DFT results

r2SCAN meta-GGA run on InGaZnO4 (amorphous, quench rate = 3 K/ps), Ga atom (bonded to 4 O; 3.58 Å from the defect) at interstitial H (charge -1; as H on metal; nearest metals In at 1.9 Å, Zn at 1.9 Å, Zn at 2.5 Å, In at 3.2 Å and In at 3.3 Å) (remark: not checked against measurements; a learned potential made the glass; usually not the lowest form at this charge; includes a lasting rearrangement of the glass; without the cell's charged background, about 0.2 eV higher per unit of positive charge; with the core hole its sign may differ) finished: ΔE_B(Ga 1s, initial state) with respect to the pristine-film Ga average = -0.35 eV, initial-state gallium 1s core-electron binding energy minus that of the same atom without the defect = 0.05 eV